bare monoclinic ZrO2(-111), etch step *OH + *OH → *O + H2O(g) (H2O forming from OH and a neighbouring OH; once the site has reacted with 2 HCl), 1.33 nm² cell | r²SCAN+rVV10 | O-H separation at the saddle point (bond formed in the reaction): 1.19 Å | O-H separation at the saddle point (bond broken in the reaction): 1.31 Å | r‡(O-Zr), shorter of two cleaved bonds: 2.23 Å | O-Zr distance at the transition state, a bond that the reaction breaks, longer of two: 2.61 Å | lower bound on the imaginary frequency of the transition state: 1083 1/cm
rock salt AlN with In on 16.7% of the cation sites and Y on 16.7% of the cation sites, stress-free, one quasi-random Al32In8Y8N48 cell | r²SCAN+rVV10 | mean qB(Al): 2.51 e | mean qB(Y): 2.00 e | mean qB(In): 1.63 e | mean qB(N): -2.28 e
hydroxylated α-Al2O3(0001) (15.3 bridging OH/nm²), Cl atom (bonded to Al; accepting an H bond from O; Cl-Al 2.19 Å; one of 3 alike) of intact adsorbed Al2Cl6, coverage 0.73 per nm² | PBEsol ΔSCF on r²SCAN+rVV10 geometries (remark: not checked against measurements; partly dissociated, with a bond stretched by over 18%) | Cl 2p3/2 BE shift (reference: Cl attached to Al in Al2Cl6 vapor): -3.92 eV
OH-functionalized amorphous SiO2 (4.1 groups/nm²), reaction O-H* + (O)2Zr(NEtMe)2* → (O)3Zr(NEtMe)* + HNEtMe (later ligand exchange; following O-H* + Zr(NEtMe)4 → O-Zr(NEtMe)3* + HNEtMe and then O-H* + O-Zr(NEtMe)3* → (O)2Zr(NEtMe)2* + HNEtMe; the grafted Zr is bonded to two O of the surface), 1.45 nm² cell | r²SCAN+rVV10 (remark: may be largely strain; one patch of a glass that a learned potential made) | slab HOMO energy vs. vacuum after reaction (any gas-phase product removed): -5.87 eV | post-reaction slab LUMO (vs. vacuum, any volatile product removed): -1.77 eV | change in slab dipole per cell along the outward normal from before to after the step, once any volatile product has left: 0.07 e Å
amorphous In-Ga-O with In:Ga = 1:5, O atom (bonded to 3 Ga at 1.87 to 1.92 Å), defect-free, quenched sample 3 | LAK on r²SCAN geometries (remark: such values missed their lab check; a learned potential made the glass) | nuclear quadrupole coupling constant C_Q of ¹⁷O: 5.07 MHz
WSe2 in the monolayer limit, one impact of a neutral 25 eV Kr atom, incident along the normal, on a line that passes 0.51 Å from Se at the top and 1.48 Å from W 1.7 Å below the top, slab at 0 K, depths below the host's highest atom, negative above it | r²SCAN molecular dynamics (remark: one trajectory, not a mean) | E_kin,proj(t = 1.3 fs): 25.02 eV | E_kin,proj(t = 9.8 fs): 24.94 eV | E_kin,proj(t = 18.5 fs): 24.13 eV | E_kin,proj(t = 27.4 fs): 19.64 eV | E_kin,proj(t = 38.8 fs): 6.17 eV | E_kin,proj(t = 41.7 fs): 4.07 eV
clean (100) surface of copper, band of the symmetric C-H stretch of CH3 bonded to Si (3 modes per cell) at the reacting site after the step SiMe3(NMe2) → SiMe3* + NMe2*, 1.0 nm² cell | PBEsol (remark: not checked against measurements; the product may have lower forms) | IR intensity per cell from the dynamic dipole normal to the surface: 11 km/mol
Al on Zn's site with added H near the interface of amorphous Al2O3 on ZnO(11-20), 2.3 Å into the ZnO from interface 1 | r²SCAN (remark: one site in one model; this method missed its lab check) | r(O-H) at charge +2: 0.972 Å | harmonic ν(O-H) at charge state +2: 3585 1/cm | anharmonic O–H stretching frequency, charge state +2: 3362 1/cm | harmonic vibrational frequency of the O-D stretch, charge +2: 2610 1/cm | anharmonic O-deuterium stretching vibrational frequency in the +2 charge state: 2491 1/cm
antipolar orthorhombic Pbca ZrO2 with cation fractions of 3.12% magnesium and 3.12% tungsten, stress-free, one quasi-random Zr30MgWO64 cell | r²SCAN+rVV10 (remark: not checked against measurements) | energy difference from the polar Pca2_1 phase, E − E(Pca2_1): -13.5 meV per formula unit
reaction Zr(CH3O)(MeCp)(CH3)* → Zr(MeCp)(CH3)* + CH3O* on Al-terminated D023-ZrAl3(110) | harmonic transition-state theory on RPBE//rev-vdW-DF2 | log10 kf(200 °C) in s⁻¹: 6.3 | log10 kf(300 °C) in s⁻¹: 7.5 | log10 kf(400 °C) in s⁻¹: 8.4 | log10 of the reverse rate constant in s⁻¹ at 300 °C, per site at unit coverages: 3.5
TaN (space group P-62m), Y on Ta's site, the lowest of the inequivalent sites, rich limits set by the pure elements or spontaneous vacancies, ignoring other compounds | RPBE on r²SCAN geometries (remark: not checked against measurements; may not be converged with the cell's size) | solution energy of Y under Ta-rich conditions, relative to bulk Y: -0.57 eV | solution energy of Y under N-rich conditions, relative to bulk Y: -2.54 eV
rutile TiO2 (space group P42/mnm), Mg on Ti's site next to interstitial H, charge 0, spin 1/2, about C1 symmetry | r²SCAN on HSE06 geometries (remark: this charge is never the stable one) | net unpaired spin on all hydrogen atoms combined: 0.00 electrons | net unpaired spin on all magnesium atoms combined: 0.00 electrons | net unpaired spin on all oxygen atoms combined: 1.07 electrons | net unpaired spin on all titanium atoms combined: -0.07 electrons